Calculated properties

| Compound | Space group | Functional | Energy separation between the two highest valence bands [eV] |
|---|---|---|---|
| monoclinic B2F8Ra | #12 | r²SCAN | 0.03 |
| triclinic C4H22Cl3O10Pr | #2 | r2SCAN+rVV10 | 0.11 |